First-principles data

Within r2SCAN meta-GGA, a (11-20) thin film of Ge2 Sn2 Sr1 (thickness ≈ 10 Å, indices referred to the ordered cell, Al substituted for the outermost Sn) is found to have a work function Φ of 3.37 eV.
The (110) face of Fe2 Mn1 Ni2 Pt1 in P4mm, No. 99 (5.6 Å thick) was studied in HISS (remark: not the ground state), where its work function Φ equals 4.46 eV.
A (001) thin film of In8 Mg1 (≈10 Å thick, In → Cd substitution at the outermost In sites) was studied in GAM, where its work function Φ equals 4.02 eV.
The (110) surface of AgCuSn in F-43m (8.6 Å film) was studied in HSE12s (remark: doubtful), where its work function Φ equals 4.35 eV.